Simulation summary

Cd2Hg2ZnTe5 (space group Cm) by DFT (PBEsol) => bulk modulus 43 GPa
NaBO2 (space group I-42d) by DFT (PBEsol) => bulk modulus 153 GPa
NaAgC2 (space group P4/mmm) by PET-MAD-S 1.6 (machine-learned potential) => bulk modulus 42 GPa
Ga2Al2BAs5 (space group R3m) by PET-OMat-S+D3(BJ) (machine-learned potential) => bulk modulus 78 GPa
Cu2O3 (space group Fdd2) by PET-OMAD-S (machine-learned potential) => bulk modulus 104 GPa
Ca2PdSi (space group Amm2) by PET-OMAD-S (machine-learned potential) => bulk modulus 49 GPa
CaMg6In2 (space group P4/mmm) by DFT (PBEsol) => bulk modulus 38 GPa
SrYScTe4 (space group P2/m) by SevenNet-0 (machine-learned potential) => bulk modulus 30 GPa
Ta2W5 (space group R-3m) by EAM (force field) => bulk modulus 273 GPa
SrSnF6 (space group Fm-3m) by DFT (LDA) => bulk modulus 60 GPa
In8PAs3Sb4 (space group R3m) by PET-MAD-S 1.6 (machine-learned potential) => bulk modulus 49 GPa
TiTa3Nb2N6 (space group R32) by PET-OMat-S (machine-learned potential) => bulk modulus 322 GPa
Rh5Pb (space group R32) by DFT (PBEsol) => bulk modulus 234 GPa
Mg3RhCd2 (space group P4/mmm) by PET-OMAD-S (machine-learned potential) => bulk modulus 66 GPa
LaTaSi (space group P4/nmm) by DFT (PBEsol) => bulk modulus 79 GPa
FeCo4Ge3 (space group P4/mmm) by MACE-MPA-0 (machine-learned potential) => bulk modulus 182 GPa